Simulation summary

* Hg4Cd5ZnTe2S8 [C2]: a fit to the RPA's screening (on r2SCAN's bands) inverse range of the screening 1.19 Å⁻¹
* Na2LiAgO2 [Ibam]: a fit to the RPA's screening (on r2SCAN's bands) inverse range of the screening 1.24 Å⁻¹
* Ca2YbCd2As2Se2 [R-3m]: a fit to the RPA's screening (on r2SCAN's bands) inverse range of the screening 1.21 Å⁻¹
* Zn3WN4 [Pmn21]: a fit to the RPA's screening (on r2SCAN's bands) inverse range of the screening 1.40 Å⁻¹
* BiAl5Si2Te4 [C2/m]: a fit to the RPA's screening (on r2SCAN's bands) inverse range of the screening 1.13 Å⁻¹
* Ba23HgSb8(BO3)8 [P3m1]: a fit to the RPA's screening (on r2SCAN's bands) inverse range of the screening 1.20 Å⁻¹
* Tl2AlF5 [P4/mmm]: a fit to the RPA's screening (on r2SCAN's bands) inverse range of the screening 1.25 Å⁻¹
* CuPSe2 [P21/c]: a fit to the RPA's screening (on r2SCAN's bands) inverse range of the screening 1.23 Å⁻¹
* (AsH3)(H2S)3(As4S4)4 [P1]: a fit to the RPA's screening (on r2SCAN's bands) inverse range of the screening 1.20 Å⁻¹
* SrPbSeS [P4/mmm]: a fit to the RPA's screening (on r2SCAN's bands) inverse range of the screening 1.18 Å⁻¹
* LiCuMgSe2 [P3m1]: a fit to the RPA's screening (on r2SCAN's bands) inverse range of the screening 1.24 Å⁻¹
* Cs3Bi7O9Te3 [P63]: a fit to the RPA's screening (on r2SCAN's bands) inverse range of the screening 1.11 Å⁻¹
* SrAl2ThO6 [Cmcm]: a fit to the RPA's screening (on r2SCAN's bands) inverse range of the screening 1.48 Å⁻¹
* Tl3In5S8 [Cc]: a fit to the RPA's screening (on r2SCAN's bands) inverse range of the screening 1.17 Å⁻¹
* strontium peroxide [I4/mmm]: a fit to the RPA's screening (on r2SCAN's bands) inverse range of the screening 1.46 Å⁻¹
* NbSeF9 [R3]: a fit to the RPA's screening (on r2SCAN's bands) inverse range of the screening 1.33 Å⁻¹